Task: estimate the r²SCAN result for ZrTiCo2Sb2 in P-4m2.
Answer: reciprocal of the direction-averaged inverse hole effective mass 1.123 mₑ

Task: estimate the GGA-PBEsol result for Ge<sub>2</sub>SiN<sub>4</sub> in #160 (biaxial ε<sub>∥</sub> = +1.5%, (11-20) plane).
Answer: reciprocal of the direction-averaged inverse hole effective mass 0.694 mₑ, energy relative to the unstrained structure 7.829 meV/atom and direction-averaged in-plane stress σ<sub>ip</sub> (positive for tension) 8.801 GPa